Computed values

A (010)-oriented surface of BiCuO2 [C2/m] (3.6-Å-thick slab) was studied in AM05, where its ionization energy equals 4.58 eV.